Computed values

1. AgTa3O8 (space group Ibam): HSE06 magnetization M 0.00 μB/atom
2. HgBaGeTe4 (space group Ama2, orthorhombic): r2SCAN+rVV10 magnetization M 0.00 μB/atom
3. Ir5MgSc6 (space group Immm, orthorhombic): r2SCAN magnetization M 0.00 μB/atom
4. SnSrS3 (space group Pnma, orthorhombic): HSE06+D3 magnetization M 0.00 μB/atom
5. Mn3Mg2O8 (space group P63mc, hexagonal): HSE06 (remark: the magnetic order is undecided) magnetization M 0.69 μB/atom
6. ZnCd2MgSe4 (space group I-4, tetragonal): HSE06 magnetization M 0.00 μB/atom
7. Al8In3AsP12 (space group P1, triclinic): r2SCAN magnetization M 0.00 μB/atom
8. Pb3Ca9O2 (space group P-3m1, trigonal): r2SCAN magnetization M 0.00 μB/atom
9. Pd2PrAs2 (space group I4/mmm, tetragonal): r2SCAN (remark: 4f moments left out) magnetization M 0.00 μB/atom
10. AlTbSi2O7 (space group P21/c, monoclinic): r2SCAN+rVV10 (remark: 4f moments left out) magnetization M 0.00 μB/atom
11. SnHfF6 (space group Fm-3m, cubic): r2SCAN0 magnetization M 0.00 μB/atom
12. LaSbTe (space group P4/nmm, tetragonal): r2SCAN magnetization M 0.00 μB/atom